Simulation summary

r²SCAN run on EuGaGe (space group P63/mmc), neutral Ga vacancy, 36-atom cell (remark: doubtful) finished: average DOS within approximately ±0.4 eV of the Fermi level = 1.926 states/eV per atom